Calculated properties

We ran DD-RSH-CAM on a missing tellurium atom in ordered Mg0.5Cd0.5Te [Pmn21, orthorhombic] (site 2a at 0 0.41 0.88) (remark: further charges may be stable) and found that its (2+/0) thermodynamic transition level above the valence band edge is 1.41 eV, its (2+/0) thermodynamic transition level below the conduction band edge is 1.50 eV, its (0/2-) thermodynamic transition level above the valence band edge is 2.40 eV and its (0/2-) thermodynamic transition level below the conduction band edge is 0.50 eV.